Simulation summary

Formula; Symmetry; Case; Method; Remark; Result
BiIrF6; R-3; -; MS-PBEl; -; calculated minimum direct energy gap 2.105 eV
Ag2TcFCl5; I4mm; -; SevenNet-0 (machine-learned potential); doubtful: it relaxed to a cell whose proportions differ from the given one's by over 8%; ΔHf -0.7 eV atom⁻¹
monoclinic NbRu3O8; C2/m, #12; at a pressure of 20 GPa; AM05; -; calculated energy gap 0.0 eV
tetragonal LuFeNS; P4/mmm, #123; -; DFT-PBEsol; "not the ground state; without LO-TO splitting"; ω_max(Γ) 358 1/cm